[DFT-PBEsol] YPd2Ga, (100) film, about 7 Å thick, with In for the outermost Ga: mean distance to the nearest neighbour = 2.614 Å, height between the outermost atoms = 6.204 Å, distance from a replaced site to the nearest atom of the rest of the film = 2.728 Å